Calculated properties

r2SCAN run on rhombohedral Nb3V4 (space group R-3m) finished: ρ = 7.447 g/cm³, mean nearest-neighbour distance = 2.628 angstrom, a-axis length = 4.431 angstrom, lattice parameter c = 18.98 angstrom, ⟨d⟩ from the Nb site to its 8 NNs = 2.733 angstrom
r2SCAN run on cubic BC3Hf4 (space group Pm-3m) finished: ρ = 12.36 g/cm³, mean nearest-neighbour distance = 2.338 angstrom, a-axis length = 4.675 angstrom, ⟨d⟩ from the C site to its 6 NNs = 2.338 angstrom
rev-vdW-DF2 run on triclinic Br6PdS2 (space group P-1) finished: ρ = 4.225 g/cm³, mean nearest-neighbour distance = 2.304 angstrom, a-axis length = 4.378 angstrom, lattice constant b = 7.106 angstrom, lattice parameter c = 8.670 angstrom, mean radius of the first coordination shell around the bromine site = 2.327 angstrom
PBEsol run on tetragonal Co3Ni2Pd3Pt2 (space group P4mm) finished: ρ = 13.06 g/cm³, mean nearest-neighbour distance = 2.597 angstrom, a-axis length = 2.651 angstrom, lattice parameter c = 18.16 angstrom, ⟨d⟩ from the Pd site to its 8 NNs = 2.612 angstrom